Computed values

formula & symmetry & theory & specific surface energy [J m⁻²] \\
\hline
Zn$_{2}$PtO$_{4}$(001) surface & No. 11 & r2SCAN meta-GGA & 1.31 \\
alpha-elemental mercury(02-21) surface & - & r²SCAN+rVV10 & 0.49 \\